First-principles data

When Sr₃(BO₃)₂ (R3̄c) is calculated with an estimate of Eu²⁺'s light (r2SCAN+U ΔSCF and a learned potential's force constants), the estimated Stokes shift of divalent europium luminescence is 0.51 eV and the estimated FWHM of the Eu²⁺ emission band at 300 K is 285 meV.

When Ca₂AlO₃Cl (P4/nmm) is calculated with an estimate of Eu²⁺'s light (r2SCAN+U ΔSCF and a learned potential's force constants), the estimated Stokes shift of divalent europium luminescence is 0.31 eV and the estimated FWHM of the Eu²⁺ emission band at 300 K is 244 meV.